formula	symmetry	case	theory	remark	result
rutile SnO2	P42/mnm	C on O's site, charge +2, atom: Sn with 5 O at 2.00 to 2.08 Å, 2.2 Å from the defect	r2SCAN ΔSCF	such values missed their lab check, which had only other elements	Sn 3d core-level shift relative to the perfect crystal 0.78 eV; initial-state term of ΔEB(Sn 3d) (defective minus perfect crystal) 1.05 eV; final-state relaxation contribution to the Sn 3d BE shift from the perfect-lattice value -0.27 eV
IGZO (InGaZnO4)	P2/m	pair made of a Sn-on-Ga substitution and interstitial F (Sn_Ga–F_i), Ga and Zn ordered in rows, charge 0, atom: Sn with 5 O at 2.01 to 2.14 Å and 1 F at 2.03 Å, part of the defect	PBEsol ΔSCF on r2SCAN geometries	such values missed their lab check, which had only other elements	Sn 3d core-level shift with respect to Sn_Ga in the +1 charge state -0.54 eV
alpha-stannous oxide	-	oxygen–tin divacancy (v_O–v_Sn), charge 0, atom: Sn with 4 O at 2.13 to 2.47 Å, 4.3 Å from the defect	r2SCAN ΔSCF	such values missed their lab check, which had only other elements	Sn 3d core-level shift relative to the perfect crystal 0.12 eV; initial-state term of ΔEB(Sn 3d) (defective minus perfect crystal) 0.13 eV; final-state relaxation contribution to the Sn 3d BE shift from the perfect-lattice value -0.01 eV
low quartz (silicon dioxide)	-	pair made of a Sn-on-Si substitution and an O vacancy defect (Sn_Si–v_O), charge 0, atom: Sn with 3 O at 1.95 to 1.97 Å and 1 Si at 2.59 Å, part of the defect	PBEsol ΔSCF on r2SCAN geometries	such values missed their lab check, which had only other elements	Sn 3d core-level shift with respect to Sn_Si in the 0 charge state -0.65 eV
monoclinic hafnia	-	pair made of a Mg-on-Hf substitution and a Sn-on-Hf substitution (Mg_Hf–Sn_Hf), charge 0, atom: Sn with 6 O at 2.02 to 2.22 Å, part of the defect	r2SCAN ΔSCF	such values missed their lab check, which had only other elements	Sn 3d core-level shift with respect to Sn_Hf in the 0 charge state 0.24 eV; initial-state contribution to the Sn 3d core-level shift relative to substitutional Sn on the Hf site in charge state 0 0.24 eV; final-state screening term in ΔEB(Sn 3d) relative to Sn_Hf(q = 0) 0.00 eV
diamond cubic silicon	Fd-3m	pair made of a substitutional Sn atom and a substitutional Te atom (Sn_Si–Te_Si), charge +2, atom: Sn with 3 Si at 2.52 Å and 1 Te at 2.83 Å, part of the defect	HSE06 ΔSCF on r2SCAN geometries	such values missed their lab check, which had only other elements; one k-point can split like atoms by about 0.3 eV	Sn 3d core-level shift with respect to Sn_Si in the 0 charge state 1.24 eV
wurtzite zinc(II) oxide	P63mc	pair made of a Sn-on-Zn substitution and interstitial H (Sn_Zn–H_i), charge +1, atom: Sn with 3 O at 2.09 to 2.10 Å, part of the defect	r2SCAN ΔSCF	such values missed their lab check, which had only other elements	Sn 3d core-level shift with respect to Sn_Zn in the +2 charge state -1.73 eV; initial-state contribution to the Sn 3d core-level shift relative to substitutional Sn on the Zn site in charge state +2 -1.55 eV; final-state screening term in ΔEB(Sn 3d) relative to Sn_Zn(q = +2) -0.18 eV
cubic yttria	Ia-3	Sn-on-Y substitution (Sn_Y), charge -1, on the Y site with 6 O at 2.28 Å, atom: Sn with 6 O at 2.37 to 2.55 Å, part of the defect	r2SCAN ΔSCF	such values missed their lab check, which had only other elements	Sn 3d core-level shift with respect to Sn_Y in the +1 charge state -1.41 eV; initial-state contribution to the Sn 3d core-level shift relative to substitutional Sn on the Y site in charge state +1 -1.19 eV; final-state screening term in ΔEB(Sn 3d) relative to Sn_Y(q = +1) -0.22 eV